{"compound": "Fe2Pd8Sb(1 0 0) surface", "space_group": "C2/m, No. 12", "system": "film thickness 20.0 Å", "method": "PBEsol", "density of states within about 0.2 eV of the Fermi level [states/eV per atom]": 0.661, "spin polarisation near the Fermi level [%]": -47.64, "largest spin moment on one atom [μB]": 3.362}
{"compound": "AgCu6", "space_group": "Immm, No. 71", "method": "HISS", "density of states within about 0.2 eV of the Fermi level [states/eV per atom]": 0.233}